Calculated properties

crystal	space group	functional	result
ZrCu₄Al₈	I4/mmm	DFT-r2SCAN	elastic constant (C11) 213 GPa; elastic constant (C12) 94.3 GPa; elastic constant (C13) 70.6 GPa; elastic constant (C33) 229 GPa; elastic constant (C44) 60.8 GPa; elastic constant (C66) 91.5 GPa
HfRh2Si2	I4/mmm	DFT-r2SCAN	elastic constant (C11) 322 GPa; elastic constant (C12) 157 GPa; elastic constant (C13) 140 GPa; elastic constant (C33) 371 GPa; elastic constant (C44) 84.3 GPa; elastic constant (C66) 146 GPa
C₁₀H₁₃O₁₁Pr	P1̄	r2SCAN+rVV10	elastic constant (C45) 6.2 GPa; elastic constant (C46) -0.3 GPa; elastic constant (C56) 0.1 GPa
La6PtO12	R-3	DFT-r2SCAN	elastic constant (C15) -2.5 GPa
AuIn₅Te₈	C2	r2SCAN+rVV10	elastic constant (C46) -0.2 GPa
VMnPd4	Pmmm	DFT-r2SCAN	elastic constant (C44) 90.2 GPa; elastic constant (C55) 40.0 GPa; elastic constant (C66) 99.4 GPa
SrCaCu	Cmcm	DFT-r2SCAN	elastic constant (C11) 40.4 GPa; elastic constant (C12) 15.5 GPa; elastic constant (C13) 14.4 GPa; elastic constant (C22) 26.4 GPa; elastic constant (C23) 16.4 GPa; elastic constant (C33) 43.8 GPa
Zr₃Cu₄Si₆	I4/mmm	DFT-r2SCAN	elastic constant (C11) 260 GPa; elastic constant (C12) 81.9 GPa; elastic constant (C13) 96.4 GPa; elastic constant (C33) 208 GPa; elastic constant (C44) 111 GPa; elastic constant (C66) 109 GPa